Simulation summary

## BaPd3Te2 (space group C2/m)
r²SCAN results
nearest neighbours (Pd–Te): 2.59 Å
nearest neighbours (Ba–Pd): 3.45 Å

## CuAlSeS (space group I2$_{1}$2$_{1}$2$_{1}$, no. 24)
r²SCAN results
mean Bader charge (Cu): 0.48 e
mean Bader charge (Al): 2.28 e
mean Bader charge (Se): -1.33 e
mean Bader charge (S): -1.43 e

## Sc$_{3}$Co$_{2}$Al (space group P4/mmm, no. 123)
r²SCAN results
bulk modulus: 92 GPa

## CaPt2Ga5 (space group Immm)
r²SCAN results
states at Fermi level with spin-orbit coupling: 0.26 per eV per atom

## NbV$_{2}$Ru (space group Fm$\bar{3}$m, no. 225)
r²SCAN results
nearest neighbours (Nb–V): 2.65 Å
nearest neighbours (V–Ru): 2.65 Å

## VW$_{3}$Cr$_{2}$B$_{4}$ (space group Amm2, no. 38)
r²SCAN results
states at Fermi level with spin-orbit coupling: 0.45 per eV per atom
cohesive energy with spin-orbit coupling: 6.38 eV/atom

## PrAuAl (space group Pnma, no. 62)
r²SCAN results
resistivity times mean free path along worst axis: 24.7 ×10⁻¹⁶ Ω m²

## Rb2TiTeO6 (space group R3)
r²SCAN results
energy above hull: 9 meV/atom
cohesive energy: 4.62 eV/atom
density: 4.61 g/cm³
formation energy with spin-orbit coupling: -2.069 eV/atom